{"formula": "ZrMnAu2 intermetallic", "sg": "F-43m, no. 216", "xc": "r²SCAN", "density [g/cm³]": 12.72, "energy above competing phases [meV/atom]": 205, "cohesive energy [eV/atom]": 4.27, "states at Fermi level [per eV per atom]": 0.12}
{"formula": "cobalt hafnium germanide (Co2HfGe)", "sg": "P63/mmc, no. 194", "xc": "r²SCAN", "density [g/cm³]": 10.79, "energy above competing phases [meV/atom]": 95, "cohesive energy [eV/atom]": 5.30, "states at Fermi level [per eV per atom]": 0.41}
{"formula": "zirconium ruthenium oxide (ZrRuO4)", "sg": "P2/c, no. 13", "xc": "r²SCAN", "density [g/cm³]": 6.16, "energy above competing phases [meV/atom]": 155, "cohesive energy [eV/atom]": 6.20}
{"formula": "Mg6Mo2O9", "sg": "P-1", "xc": "r2SCAN+U", "density [g/cm³]": 4.66, "energy above competing phases [meV/atom]": 15}
{"formula": "Ca3Ru", "sg": "R-3c", "xc": "r²SCAN", "density [g/cm³]": 2.61, "energy above competing phases [meV/atom]": 78, "cohesive energy [eV/atom]": 3.06, "states at Fermi level [per eV per atom]": 0.66}
{"formula": "AuCr2SbO4", "sg": "R3, no. 146", "xc": "r2SCAN+U+rVV10", "density [g/cm³]": 7.50, "energy above competing phases [meV/atom]": 41, "states at Fermi level [per eV per atom]": 0.03}
{"formula": "HfSbPS6", "sg": "P21/c, no. 14", "xc": "r2SCAN+rVV10", "density [g/cm³]": 3.69, "energy above competing phases [meV/atom]": 29, "cohesive energy [eV/atom]": 4.28}
{"formula": "ordered Sr0.4Ca0.6O", "sg": "C2/m, no. 12", "xc": "r²SCAN", "density [g/cm³]": 4.12, "energy above competing phases [meV/atom]": 30, "cohesive energy [eV/atom]": 5.50}
{"formula": "tin ruthenium selenide (Sn2RuSe6)", "sg": "C2/m, no. 12", "xc": "r2SCAN+rVV10", "density [g/cm³]": 6.19, "energy above competing phases [meV/atom]": 248, "cohesive energy [eV/atom]": 3.55, "states at Fermi level [per eV per atom]": 0.42}
{"formula": "BaY2TiO6", "sg": "R3", "xc": "r²SCAN", "density [g/cm³]": 5.57, "energy above competing phases [meV/atom]": 67, "cohesive energy [eV/atom]": 6.77}
{"formula": "NdHfAl2 intermetallic", "sg": "P-3m1, no. 164", "xc": "r²SCAN", "density [g/cm³]": 7.15, "energy above competing phases [meV/atom]": 50, "states at Fermi level [per eV per atom]": 0.74}
{"formula": "ZrTa2C2", "sg": "Cm", "xc": "r²SCAN", "density [g/cm³]": 11.59, "energy above competing phases [meV/atom]": 109, "cohesive energy [eV/atom]": 8.08, "states at Fermi level [per eV per atom]": 0.32}
{"formula": "SO", "sg": "C2221, no. 20", "xc": "r2SCAN+rVV10", "density [g/cm³]": 2.42, "energy above competing phases [meV/atom]": 138, "cohesive energy [eV/atom]": 3.62}
{"formula": "aluminum rhodium oxide (Al3RhO6)", "sg": "R3, no. 146", "xc": "r2SCAN+rVV10", "density [g/cm³]": 5.18, "energy above competing phases [meV/atom]": 50, "cohesive energy [eV/atom]": 6.13}
{"formula": "lanthanum titanium arsenide (LaTiAs2)", "sg": "Fd-3m, no. 227", "xc": "r2SCAN+rVV10", "density [g/cm³]": 6.24, "energy above competing phases [meV/atom]": 120, "cohesive energy [eV/atom]": 5.16, "states at Fermi level [per eV per atom]": 0.53}
{"formula": "SrPbSn", "sg": "P2/m", "xc": "r2SCAN+rVV10", "density [g/cm³]": 6.85, "energy above competing phases [meV/atom]": 42, "cohesive energy [eV/atom]": 3.39, "states at Fermi level [per eV per atom]": 0.07}